DFT results

Compound & System & Method & Remark & Result \\
\hline
vitreous SrTiO3 & reaction Sr-O + H2O → Sr-OH + H-O of one molecule with one Sr-O bond, at one 2.65 Å bond picked as typical, with the attacked Sr bonded to 7 O, and the leaving O to 1 Ti and 3 Sr at angles of 101°, 116° and 125° to the bond, before the molecule comes & r²SCAN+rVV10 & a learned potential made the glass & Bader charge of the attacked Sr 1.66 e; Bader charge of the leaving O -1.32 e \\
a-InGaZnO4 at a low density of 4.75 g/cm³ & O atom (bonded to 2 In and 2 Zn; 3.45 Å from the defect) at an O vacancy (charge 0; the missing O was bonded to 1 In, 1 Ga and 1 Zn; nearest metals In at 1.6 Å, Ga at 1.7 Å, Zn at 1.8 Å, In at 3.7 Å and Zn at 4.0 Å) & LAK on r²SCAN geometries & such values missed their lab check; a learned potential made the glass & quadrupole coupling C_Q of ¹⁷O 1.81 MHz \\
gaseous AlH(NiPr2) & name: (diisopropylamido)hydridoaluminium & ωB97M-V//ωB97X-D3(BJ) & - & change in the cation's energy on relaxing from the neutral's geometry -1.37 eV; change in the anion's energy on relaxing from the neutral's geometry -0.47 eV \\
wurtzite ZnO & (0001) film at -2% biaxial strain, single domain & LDA & not checked against measurements; may be wrong, to judge by measurements & piezoelectric constant d33,f of a clamped film (along its normal) 3.91 pm/V \\
bare Ru(0001) slab & pentakis(dimethylamido)tantalum adsorbed on a full inhibitor layer of aniline (bound by aniline → C6H6N* + ½ H2; 1.9 per nm²), 1.57 nm² slab cell, gas phase at 10 Pa & transition-state theory on rev-vdW-DF2//r²SCAN+rVV10 & not checked against measurements; with estimated vibrations & log10 of the equilibrium fractional coverage by the intact molecule, ignoring reactions (250 °C) -7.9 \\
a single Cu adatom on Si(100)-(2×1), with one H on each dimer atom & - & HSE06//r²SCAN+rVV10 & the same calculation in r2SCAN+rVV10 missed its lab check on barriers; the adatom is metastable, as it's lower once it enters or rearranges the surface; it may sink or react before it hops; it has partly or wholly broken a bond of the surface; may depend on the cell and k-mesh & hopping diffusion barrier in the second easiest direction 0.316 eV \\
F-covered α-cristobalite SiO2(101) (F coverage = 4.9 nm⁻²) & surface Si atom (bonded to F and 3 O; 1.9 Å below the surface's top heavy atom; one of 4 alike) & r²SCAN+rVV10 & - & bond length Si-F 1.57 Å; bond length Si-O 1.61 Å \\
bare Mo(110) & Si atom (bonded to 2 H and 2 Cl, and to 3 Mo of the surface) of intact adsorbed SiH2Cl2, coverage 0.89 per nm² & PBEsol ΔSCF on r²SCAN+rVV10 geometries & its lab check passed, but had no case like this; at best metastable, as a reacted form is lower & core-level Si 2p3/2 binding energy (from the Fermi level, calibrated to one measured line) 101.01 eV \\
the reaction SiClOCH3* → SiOCH3* + Cl* on Si-terminated NbSi2(10-12) & - & harmonic transition-state theory on rev-vdW-DF2 & this method missed its lab check on barriers & log10 of the forward rate constant in s⁻¹ (200 °C) 8.4; log10 of the forward rate constant in s⁻¹ (300 °C) 9.3; log10 of the forward rate constant in s⁻¹ (400 °C) 9.9; log10 of the backward rate constant in s⁻¹ (300 °C, per site at unit coverages) 3.4 \\
vitreous Al2SiO5 & reaction Si-O + NH3 → Si-NH2 + H-O of one molecule with one Si-O bond, transition state of attack on Si bonded to 4 O at one representative 1.61 Å bond, leaving O bonded to 1 Si and 1 Al, 150° bond angle at that O & r²SCAN+rVV10 & a learned potential made the glass; other bonds change too; the highest of 2 saddles; the attacked bond doesn't fully break; a higher saddle may lie on the way & Bader charge of the attacked Si 3.24 e; Bader charge of the leaving O -1.52 e; Bader charge of the molecule's N -1.59 e; Bader charge of the transferred H 0.62 e \\
gaseous RhI & name: rhodium monoiodide & PBE0-D3(BJ)//ωB97X-D3(BJ) & not checked against measurements; includes a large, rough spin-orbit shift; a ground state's spin is unsure & adiabatic ionization energy 8.22 eV \\
oxidative attack by peroxyacetic acid on the Ge–H bond of GeH3-H in aqueous medium & extra explicit H2O: 3, etchant: 1 mol/L, mechanism: one-step oxidation & B3LYP-D4/C-PCM & this method missed its lab check; B3LYP-D4 and ωB97M-V disagree, so the saddle may be misplaced; ωB97M-V's barriers for Ge and SiGe are far above those from measured etch rates & Gibbs energy rise at 25 °C (between the two points that set ωB97M-V's barrier) 93.8 kJ/mol \\
polar orthorhombic (Pca21) HfO2 with Sc on 18.8% of the cation sites and compensating vacancies on 4.69% of the O sites & stress-free, one quasi-random Hf26Sc6O61 cell, single domain, axis 1 the long one and 3 along the polarization as counted from fluorite & r²SCAN & not checked against measurements; the polar phase is strongly distorted; a more distorted form of the stress-free polar phase is lower & elastic constant C44 68 GPa; elastic constant C55 48 GPa; elastic constant C66 87 GPa \\
the aqueous cleavage of the Ta-O bond of TaO(OH)2-OTaO(OH)2 (a cluster model of Ta2O5) by HF & 3 further explicit waters, etchant at 1 mol/L, a path on which the metal first binds the new group & ωB97M-V/SMD//B3LYP-D4 & this method missed its lab check; the metal has fewer neighbors than in many solids, so may react far more easily than its film; the metal may hold too few waters; ωB97M-V's barriers on metals are below measured ones; forms with a further bridge, which can be much lower, were left out & gas-phase electronic part of the Gibbs energy barrier at 25 °C 75.1 kJ/mol; continuum solvation part of the Gibbs energy barrier at 25 °C 15.2 kJ/mol; zero-point part of the Gibbs energy barrier at 25 °C 3.7 kJ/mol; thermal enthalpy part of the Gibbs energy barrier at 25 °C -2.9 kJ/mol; entropic (-TΔS) part of the Gibbs energy barrier at 25 °C 3.1 kJ/mol \\
the aqueous oxidation of the Si-Ge bond of Si(GeH3)(OH)2-GeH3 (a cluster model of SiGe) by H2O2 & 3 further explicit waters, etchant at 1 mol/L, multistep oxidation & PBE0-D3(BJ)/SMD//B3LYP-D4 & this method missed its lab check & Gibbs energy of the reactant complex relative to the separated reactants (25 °C) 16.1 kJ/mol; Gibbs energy of the first transition state relative to the separated reactants (Si-O forms and H transfer, 25 °C) 66.8 kJ/mol; Gibbs energy of the intermediate relative to the separated reactants (adduct, 25 °C) 63.4 kJ/mol; Gibbs energy of the second transition state relative to the separated reactants (Ge-O forms, Si-Ge breaks, O-O breaks and 2 H transfers, 25 °C) 82.2 kJ/mol; Gibbs energy of the product complex relative to the separated reactants (25 °C) -438.6 kJ/mol \\
reaction CaCl(g) → Ca(g) + Cl(g) & - & ωB97M-V//ωB97X-D3(BJ) & not checked against measurements & bond dissociation energy at 0 K 4.06 eV \\
bare (100) face of TiN & reaction Si(nBu)(OH)3 → Si(nBu)(OH)2* + OH* (Si(nBu)(OH)3 = butyltrihydroxysilane), 1.16 nm² slab cell, gas phase at 10 Pa & transition-state theory on optB88-vdW//r²SCAN+rVV10 & r2SCAN+rVV10 missed its lab check on sticking probabilities; the product can fall back, so it assumes a further step that takes 1 s; with estimated vibrations & log10 of the net rate per site in s⁻¹, ignoring competing reactions (150 °C) -3.4; log10 of the net rate per site in s⁻¹, ignoring competing reactions (250 °C) -2.6; log10 of the net rate per site in s⁻¹, ignoring competing reactions (350 °C) -4.3; log10 of the net rate per site in s⁻¹, ignoring competing reactions (450 °C) -5.9 \\
surface reaction Rh(CH3)Cl2* + H* ⟶ RhCl2* + CH4* on the Al/Rh-terminated RhAl(110) slab & - & harmonic transition-state theory on RPBE//rev-vdW-DF2 & - & log10 of the forward rate constant in s⁻¹ (200 °C, per site at unit coverages) 5.3; log10 of the forward rate constant in s⁻¹ (300 °C, per site at unit coverages) 6.7; log10 of the forward rate constant in s⁻¹ (400 °C, per site at unit coverages) 7.8; log10 of the backward rate constant in s⁻¹ (300 °C, per site at unit coverages) -1.3 \\
freestanding ZrO2 membrane with (-111) faces and 5 cation layers, derived from the monoclinic P21/c polymorph & surface loading of 1 HCl for every 44 Å² of each face & one-shot HSE06 on r²SCAN+rVV10 orbitals and geometries & not checked against measurements; sensitive to the arrangement of H; the k-mesh can miss a band edge & electron affinity (from the bulk band edge, mean of both faces) 2.77 eV \\
wurtzite Al0.67Sc0.33N doped with 4.17% Lu on the cation sites & zero stress, one Al30Sc16Lu2N48 special quasirandom structure (SQS) & LDA & - & static permittivity perpendicular to c (at fixed strain) 9.99; static permittivity along c (at fixed strain) 14.37 \\
gas-phase dissociative electron attachment e⁻ + MoO2(NEt2) → MoO2⁻ + NEt2 & - & B2GP-PLYP-D3(BJ)//ωB97X-D3(BJ) & not checked against measurements & thermochemical threshold energy at 0 K 2.17 eV \\
gaseous AlMe2(NH2) & name: amidodimethylaluminium & ωB97M-V//ωB97X-D3(BJ) & - & vertical ionization energy 9.67 eV \\
β-silicon nitride & Hf substitutional on Si (HfSi), N↑ − N↓ equivalent to 1 μB at q = -1 and 0 μB at q = -2 & DD-r²SCAN & such barriers missed their lab check, and real ones can be far lower & classical capture barrier from the configuration-coordinate curves (electron capture at charge -1) 0.00 eV; Marcus capture barrier (electron capture at charge -1) 0.01 eV \\
monoclinic (P21/c) ZrO2 with Al on 12.5% of the cation sites, Si on 6.25% of the cation sites and compensating vacancies on 3.12% of the O sites & stress-free, one quasi-random Zr26Al4Si2O62 cell & r²SCAN+rVV10 & - & effective coordination number of O 2.9; mean bond length of O 2.035 Å \\